Computed values

When Rb<sub>2</sub>AgSbCl<sub>6</sub> (I4/m, #87) is calculated with r²SCAN+rVV10, averaged at 300 K, the mean hole effective mass m<sub>h</sub>* is 0.51 mₑ.